First-principles data

When Li2MgThTe4 in P2/m is calculated with DFT-r2SCAN, the lowest optical-branch frequency at the BZ center (negative for an imaginary mode) is 48.05 1/cm, the mean electronic dielectric constant ε∞ is 7.393 and the long-wavelength refractive index n∞ averaged over polarisation directions is 2.719.
When Cd8S6SeTe in R3m (+2% axial strain in the [0001] direction) is calculated with DFT-r2SCAN, the lowest optical-branch frequency at the BZ center (negative for an imaginary mode) is 17.29 1/cm.
When Ba2ZnO3 in Pnma is calculated with r²SCAN+D3(BJ)-ATM, the lowest optical-branch frequency at the BZ center (negative for an imaginary mode) is 50.75 1/cm, the mean electronic dielectric constant ε∞ is 4.117 and the long-wavelength refractive index n∞ averaged over polarisation directions is 2.029.
We ran PET-OMat-S (machine-learned potential) on Cs2MoF5 in P4/mmm (remark: not the ground state) and found that its lowest optical-branch frequency at the BZ center (negative for an imaginary mode) is 36.08 1/cm.
We ran PET-OMAD-S (machine-learned potential) on ScAlN2 in P4/nmm and found that its lowest optical-branch frequency at the BZ center (negative for an imaginary mode) is 166.1 1/cm.
When L21 ScCu2In (biaxially strained by +1% in the (001) plane) is calculated with DFT-PBEsol, the lowest optical-branch frequency at the BZ center (negative for an imaginary mode) is 114.5 1/cm.
When NaYAs2O7 in C2 (-2% axial strain in the [100] direction) is calculated with DFT-r2SCAN, the lowest optical-branch frequency at the BZ center (negative for an imaginary mode) is 43.12 1/cm, the mean electronic dielectric constant ε∞ is 2.906 and the long-wavelength refractive index n∞ averaged over polarisation directions is 1.705.
We ran HSEsol on MoRh3Ga2 in P4/mmm and found that its lowest optical-branch frequency at the BZ center (negative for an imaginary mode) is 102.7 1/cm.
When CsLuTeSe in R3m is calculated with r²SCAN+D3(BJ)-ATM, the lowest optical-branch frequency at the BZ center (negative for an imaginary mode) is 53.90 1/cm, the mean electronic dielectric constant ε∞ is 5.658, the long-wavelength refractive index n∞ averaged over polarisation directions is 2.379 and the refractive index difference ne − no is -0.224.
We ran DFT-PBEsol on YTaN2O in Ima2 and found that its lowest optical-branch frequency at the BZ center (negative for an imaginary mode) is 79.26 1/cm, its mean electronic dielectric constant ε∞ is 10.32 and its long-wavelength refractive index n∞ averaged over polarisation directions is 3.212.
When Al4Sb3As in R-3m (P = 4.5 GPa) is calculated with PET-MAD-S 1.6 (machine-learned potential), the lowest optical-branch frequency at the BZ center (negative for an imaginary mode) is 64.97 1/cm.
We ran DFT-PBEsol on NbIr7 in Fm-3m and found that its lowest optical-branch frequency at the BZ center (negative for an imaginary mode) is 101.5 1/cm, its EPC constant λ is 0.443 and its electron MFP at 300 K is 7.356 nm.
We ran DFT-HSE06 on In7Sn2 in P-31m (+1.6% biaxial strain in the (11-20) plane, other dimensions held) and found that its lowest optical-branch frequency at the BZ center (negative for an imaginary mode) is 28.50 1/cm.
When Sr2CaTe3 in P-3m1 is calculated with PET-OMAD-S (machine-learned potential), the lowest optical-branch frequency at the BZ center (negative for an imaginary mode) is 65.66 1/cm, the lattice thermal conductivity (κxx + κyy + κzz)/3 at 300 K is 5.578 W/(m K), the phonon thermal conductivity κph in the plane normal to c at 300 K is 5.540 W/(m K), the c-axis κ_lat at 300 K is 5.652 W/(m K) and the average lattice thermal conductivity of the isotopically pure crystal at 300 K is 5.722 W/(m K).
When Ru3Zn in P-6m2 is calculated with DFT-r2SCAN, the lowest optical-branch frequency at the BZ center (negative for an imaginary mode) is 97.41 1/cm.
When BeAg2GeO4 in I-4 is calculated with MACE-MPA-0 (machine-learned potential), the lowest optical-branch frequency at the BZ center (negative for an imaginary mode) is 52.81 1/cm.
We ran DFT-r2SCAN on Pt2NiGa in P4/mmm (sheared by +4.5% between the [001] and [100] axes) and found that its lowest optical-branch frequency at the BZ center (negative for an imaginary mode) is 67.48 1/cm.
We ran r²SCAN+D4 on KO2Cl in Cmcm and found that its lowest optical-branch frequency at the BZ center (negative for an imaginary mode) is -30.85 1/cm, its mean electronic dielectric constant ε∞ is 2.529 and its long-wavelength refractive index n∞ averaged over polarisation directions is 1.590.
When Ge3Si2 in Imm2 is calculated with DFT-r2SCAN, the lowest optical-branch frequency at the BZ center (negative for an imaginary mode) is 71.20 1/cm.
When WC-type niobium(III) nitride (sheared by +1.2% between the [11-20] and [0001] axes) is calculated with SOGGA, the lowest optical-branch frequency at the BZ center (negative for an imaginary mode) is 525.3 1/cm.
We ran DFT-r2SCAN on Ga3AlAsSb3 in P3m1 and found that its lowest optical-branch frequency at the BZ center (negative for an imaginary mode) is 40.45 1/cm.
We ran DFT-PBEsol on Cu2GaBS4 in I-4 (+4.5% axial strain in the [100] direction) and found that its lowest optical-branch frequency at the BZ center (negative for an imaginary mode) is 80.05 1/cm.
We ran HSE06+D3 on 2H-gallium monosulfide (sheared by +1.2% between the [1-100] and [0001] axes) and found that its lowest optical-branch frequency at the BZ center (negative for an imaginary mode) is 22.47 1/cm.
We ran rVV10 on VMoNbS6 in Cm and found that its lowest optical-branch frequency at the BZ center (negative for an imaginary mode) is 114.4 1/cm.
When SrBiS2Cl in C2/m is calculated with DFT-PBEsol, the lowest optical-branch frequency at the BZ center (negative for an imaginary mode) is 17.76 1/cm, the mean electronic dielectric constant ε∞ is 5.736 and the long-wavelength refractive index n∞ averaged over polarisation directions is 2.395.
We ran DFT-r2SCAN on Pd3In in Pm-3m (biaxially strained by +1.5% in the (111) plane) and found that its lowest optical-branch frequency at the BZ center (negative for an imaginary mode) is 110.5 1/cm.
We ran DFT-PBEsol on SrCa2LaNi in P4/mmm and found that its lowest optical-branch frequency at the BZ center (negative for an imaginary mode) is 58.15 1/cm.
When cubic manganese hexafluorozirconate (biaxially strained by -0.5% in the (001) plane) is calculated with PET-OMat-S (machine-learned potential), the lowest optical-branch frequency at the BZ center (negative for an imaginary mode) is -30.93 1/cm.
We ran SevenNet-0 (machine-learned potential) on Ba2LaRuO6 in R-3 (remark: not the ground state) and found that its lowest optical-branch frequency at the BZ center (negative for an imaginary mode) is 21.62 1/cm.
We ran vdW-DF3-opt1 on barium dicarbide (BaC2) in C2/m (at the lattice parameters of CaC2) (remark: doubtful: a control may not isolate what it is meant to, or may not be quite as described) and found that its lowest optical-branch frequency at the BZ center (negative for an imaginary mode) is 45.83 1/cm.
We ran DFT-r2SCAN on Zn2GeSiAs4 in I-4 and found that its lowest optical-branch frequency at the BZ center (negative for an imaginary mode) is 77.94 1/cm, its lattice thermal conductivity (κxx + κyy + κzz)/3 at 300 K is 19.29 W/(m K), its phonon thermal conductivity κph in the plane normal to c at 300 K is 19.40 W/(m K), its c-axis κ_lat at 300 K is 19.07 W/(m K) and its average lattice thermal conductivity of the isotopically pure crystal at 300 K is 19.98 W/(m K).
We ran DFT-PBEsol on TlBiS2 in R-3m (at 0.5 GPa) and found that its lowest optical-branch frequency at the BZ center (negative for an imaginary mode) is 45.29 1/cm.